{"compound": "TiRh₂Te₄", "space_group": "C2/m, No. 12", "method": "r2SCAN meta-GGA", "crystal density [g cm⁻³]": 7.63, "energy relative to competing phases [meV atom⁻¹]": 38, "atomization energy per atom [eV per atom]": 4.10, "D(EF) [per eV per atom]": 0.29}
{"compound": "Sr2CoNbO6", "space_group": "Fm-3m", "method": "r2SCAN meta-GGA", "crystal density [g cm⁻³]": 6.01, "energy relative to competing phases [meV atom⁻¹]": -21, "atomization energy per atom [eV per atom]": 5.94}
{"compound": "BeKSb", "space_group": "P6₃/mmc, No. 194", "method": "r²SCAN+rVV10", "crystal density [g cm⁻³]": 3.45, "energy relative to competing phases [meV atom⁻¹]": 20, "atomization energy per atom [eV per atom]": 2.89}
{"compound": "PdCaSb", "space_group": "F4̄3m, No. 216", "method": "r2SCAN meta-GGA", "crystal density [g cm⁻³]": 6.14, "atomization energy per atom [eV per atom]": 3.81, "D(EF) [per eV per atom]": 0.738}
{"compound": "Lu₂CCl₂", "space_group": "R3̄m, No. 166", "method": "optB86b-vdW", "crystal density [g cm⁻³]": 7.15, "energy relative to competing phases [meV atom⁻¹]": -42}
{"compound": "ZnCs₂O₂", "space_group": "I4/mmm, No. 139", "method": "r2SCAN meta-GGA", "crystal density [g cm⁻³]": 4.49, "energy relative to competing phases [meV atom⁻¹]": 35, "atomization energy per atom [eV per atom]": 3.09}
{"compound": "CuBa₂O₂Cl", "space_group": "R3̄m, No. 166", "method": "r2SCAN meta-GGA", "crystal density [g cm⁻³]": 4.48, "energy relative to competing phases [meV atom⁻¹]": -39, "atomization energy per atom [eV per atom]": 4.85}
{"compound": "InBiBa₂Se₅", "space_group": "Cmc2₁, No. 36", "method": "r²SCAN+rVV10", "crystal density [g cm⁻³]": 6.02, "energy relative to competing phases [meV atom⁻¹]": -24, "atomization energy per atom [eV per atom]": 4.01, "experimental value": "density = 6.049 g/cm³ (single crystal, 293 K, X-ray density, single-crystal X-ray diffraction)"}